Q: What does GGA-PBE give for Co3Fe2Ni in No. 25?
A: The density of states within about 0.4 eV of the Fermi level is 1.167 states/eV per atom, the spin polarisation near the Fermi level is -47.10 % and the largest spin moment on one atom is 2.534 μB.